Calculated properties

Compound & Space group & Case & experiment & Method & Calculated energy gap [eV] \\
\hline
orthorhombic Sc$_{2}$Se$_{3}$(010) surface & Fddd, orthorhombic & 5.4 Å film & bulk Sc2Se3 (Fddd): band gap 2.13 eV & PBEsol & 1.27 \\
AuAg4 & I4/mmm & (001) surface, 10.3 Å film & - & r²SCAN & 0.00 \\